DFT results

[r²SCAN+D3(BJ)-ATM] Ag1 Br1 Cl1, neutral silver vacancy defect (Vac_Ag) in a sheet, 36-atom cell, chemical potentials of the pure elements (remark: doubtful: it includes the strain energy of another functional's geometry): ΔE_f = 1.64 eV
[optPBE-vdW] LaCu2O4 (space group I41/a): mean density of states in a window of roughly ±0.4 eV centred on E_F = 0.391 states/eV per atom, spin polarisation in the vicinity of the Fermi level = 11.53 %, largest local spin magnetic moment μ_spin = 0.239 Bohr magnetons
[vdW-DF2] As2 La1 Li3 (space group P-3m1), (10-10) face, 14.9 Å thin film: calculated energy gap = 0.53 eV
[GGA-PBEsol] B3 Ba4 N6 Sr1 (space group Im-3m), neutral barium vacancy defect (Vac_Ba), supercell of 28 atoms: mean radial shift ⟨Δr⟩ of the defect's first neighbours (negative if inward) = 0.201 angstrom, largest host-atom relaxation distance = 0.288 angstrom
[HSE] C2 Mo1 Si1 Ti2 (space group P-6m2), phosphorus atom occupying a carbon lattice site (P_C) (next to 3 Mo and 3 Ti), 1 of 16 replaced: mean density of states in a window of roughly ±0.4 eV centred on E_F = 0.294 states/eV per atom
[HSE] Gd1 Hg1 (space group Pm-3m), (110) face, 7.8 Å thin film (remark: doubtful: it includes the strain energy of another functional's geometry): specific surface energy = 0.91 J m⁻²
[r²SCAN] Sc6Ru5Co (space group Immm), (001) surface, 13.4 Å film: specific surface energy = 2.02 J m⁻²
[N12] TiPt4S3Se7 (space group P3m1), neutral Se-on-Pt antisite (site 1 of 4), 45-atom cell (remark: doubtful: the average over energy may be far from the value at the Fermi level itself, and can even change the other way): mean density of states in a window of roughly ±0.4 eV centred on E_F = 0.251 states/eV per atom
[r²SCAN] Cd1 I2 O2 Pb2, nitrogen atom occupying an oxygen lattice site (N_O) in a sheet, 1 of 10 replaced: unit-cell parameter a = 4.041 angstrom, lattice constant b = 12.62 angstrom, vertical distance between the top and bottom atoms = 4.573 angstrom, mean dopant-site bond length (CN = 4) = 2.315 angstrom, areal strain based on area per atom = 0.278 %
[HISS] Co2 Ge3 O8 (space group C2/m): largest local spin magnetic moment μ_spin = 2.679 Bohr magnetons
[GGA-PBEsol] C4 Hf1 N1 Zr4 (space group I4/mmm) (remark: without LO-TO splitting): highest phonon wavenumber at q = 0 (without LO–TO splitting) = 590 cm^-1
[r²SCAN] V2Sn2S3Se5, neutral Se vacancy (site 1 of 5) in a sheet, 36-atom cell: total magnetization of the cell = 8 Bohr magnetons, largest local spin magnetic moment μ_spin = 1.422 Bohr magnetons
[WC] F6 K1 Mn1 Rb2 (space group I4/m), sulfur atom occupying a fluorine lattice site (S_F) (4-fold site), 1 of 18 replaced (remark: doubtful: it includes the strain energy of another functional's geometry): ΔE_sub = 3.87 eV
[r²SCAN+SOC] Bi2 Ge1 Te1 Y4 (space group P2/m): mean density of states in a window of roughly ±0.4 eV centred on E_F = 0.195 states/eV per atom
[HSE] C1 Rb1 (space group Pnma), (010) face, 7.0 Å thin film: calculated energy gap = 3.03 eV
[PBEsol+DMFT] Hf4 Mo1 Si4 W1 (space group P4/m): long-time d-shell moment in the paramagnet (maximum over sites) = 0.061 Bohr magnetons, max. instantaneous d moment = 1.726 Bohr magnetons, mass enhancement m*/m = 1.029
[HISS] InGa5Te3Se3, sheet (remark: doubtful): electron affinity χ = 3.32 eV
[r²SCAN] Ge3 N8 Si3 (space group R3), indium atom occupying a germanium lattice site (In_Ge), 1 of 6 replaced: total magnetization of the cell = 1 Bohr magnetons, largest local spin magnetic moment μ_spin = 0.439 Bohr magnetons
[HSE] Cd4SeSTe2 (space group I-4): calculated energy gap = 1.53 eV
[LAK] Sc6Ru4CuAu (space group I4/mmm): mean density of states in a window of roughly ±0.4 eV centred on E_F = 0.443 states/eV per atom
[GGA-PBEsol] ramsdellite TiO2 (space group Pnma), Gd substituting for Ti, 1 in 8: ΔE_sub = 2.26 eV
[r²SCAN] Ga1 Pt6 Ta1 (space group P4/mmm), hafnium atom occupying a tantalum lattice site (Hf_Ta), 1 of 4 replaced: mean density of states in a window of roughly ±0.4 eV centred on E_F = 0.308 states/eV per atom
[rVV10] Pt2 S3 Se3 Ta1 (space group P3m1), neutral oxygen at an interstitial site (O_i), supercell of 36 atoms: mean density of states in a window of roughly ±0.4 eV centred on E_F = 0.210 states/eV per atom
[LDA] C1 Ge2 Si2 (space group Imm2) (remark: doubtful: it includes the strain energy of another functional's geometry): ΔE_f = 0.41 eV per atom
[r²SCAN+rVV10] Ir3 Pt1 Si4 Zr2 (space group P-4m2), neutral iridium vacancy defect (Vac_Ir) (5-fold site), 40-atom cell, chemical potentials of the pure elements (remark: doubtful: it includes the strain energy of another functional's geometry): ΔE_f = 2.76 eV
[HSE] Al2 Mn1 Pd1 Pt2 Ti2 (space group P-4m2), neutral platinum antisite on the palladium site (Pt_Pd), supercell of 32 atoms: mean density of states in a window of roughly ±0.4 eV centred on E_F = 0.341 states/eV per atom
[LDA] Ga6N3P2As (space group Pm), Cd substituting for Ga (site 4 of 6), 1 in 12 (remark: doubtful: it includes the strain energy of another functional's geometry): ΔE_sub = 1.66 eV
[r²SCAN] Al1 In1 N5 Sc2 Y1 (space group C2/m): theoretical density = 5.532 g/cm3, mean nearest-neighbour distance = 2.188 angstrom, unit-cell parameter a = 5.541 angstrom, lattice constant b = 16.14 angstrom, lattice parameter c = 5.531 angstrom, conventional-cell β = 108.5 degrees
[GGA-PBEsol] Bi1 Cd1 Cl6 K1 (space group P312): conduction-band effective mass = 1.04 m_e
[HSE] Al1 C2 Hf1 Ta2 (space group P6_3/mmc): C33 = 379.1 GPa, C44 = 170.3 GPa, Poisson's ratio (Voigt–Reuss–Hill average) = 0.205
[HISS+SOC] Ba2PN3 (space group P-1), (001) surface, 6.3 Å film: electron affinity χ = 0.60 eV
[r²SCAN] Ga3 Rh2 Sr2 (space group C2/m): unit-cell parameter a = 11.10 angstrom, lattice constant b = 3.994 angstrom, lattice parameter c = 7.651 angstrom